Calculated properties

Task: estimate the PBEsol result for SrSc2TiO6 (strontium scandium titanium oxide) (P4/mmm, #123).
Answer: lattice constant a 3.916 Å, lattice constant c 8.089 Å, density 4.303 g/cm³ and mean distance to the nearest neighbour 2.121 Å